{"compound": "Si(110)-Cl surface", "system": "reaction SiH3(g) + Cl* → SiH3Cl(g) (abstraction by a radical) at a surface Si atom, lateral cell area of 1.25 nm²", "method": "r2SCAN+rVV10", "remark": "not checked against measurements; includes the strain of a crowded layer", "reactant adsorption energy (negative if bound) [eV]": -0.16, "reaction energy with both reactants and products at infinite separation [eV]": -1.04, "E_rxn with the gaseous product still adsorbed, relative to the separated reactants [eV]": -1.34, "desorption energy of the gaseous product [eV]": 0.30}
{"compound": "a-SiO2 surface, F surface density 4.1 nm⁻²", "system": "ligand transfer F* + BCl3 → Cl* + BFCl2, which hands Cl to a top Si atom (originally bonded to 3 O and 1 F), A = 1.45 nm² per surface cell", "method": "r2SCAN+rVV10", "remark": "not checked against measurements; one patch of a glass that a learned potential made", "reactant adsorption energy before reaction (negative means binding) [eV]": -0.47, "energy of the separated products relative to the separated reactants [eV]": -0.03, "energy change from the separated reactants to the products as adsorbed, desorption not included [eV]": -0.24, "product desorption energy [eV]": 0.21}